Computed values

Q: What does DFT (PBEsol) give for the band of the C-C stretch of CH bonded to two C (mixed with the bend of CH bonded to two C; the 2nd highest in wavenumber of 4 such; one mode per cell) at the reacting site after the step O-H* + SiPh(OMe)3 → O-SiPh(OMe)2* + MeOH on (101) surface of α-cristobalite SiO2 with 4.9 Q³ silanols/nm² (1.6 nm² supercell) (remark: not checked against measurements; the product may have lower forms)?
A: The infrared band strength per cell for out-of-plane polarisation is 0.0 km/mol.

Task: estimate the rev-vdW-DF2 result for the band of the antisymmetric Ge-H stretch of GeH3 bonded to Si (2 modes per cell) at the reacting site after the step GeH4(g) → GeH3* + H* (at two neighbouring top atoms (bare Si and bare Si)) on otherwise H-passivated (111) surface of Si (1.2 nm² supercell) (remark: not checked against measurements; the product may have lower forms).
Answer: infrared band strength per cell for out-of-plane polarisation 3.0 km/mol